crystal; space group; system; theory; remark; result
Gd3GaO; P-4m2; -; PBEsol; -; formation energy per atom -1.49 eV per atom
Na3TeF; Pm-3m, #221; at 6 GPa; r²SCAN; without LO-TO splitting; highest optical phonon frequency at Γ 336 cm-1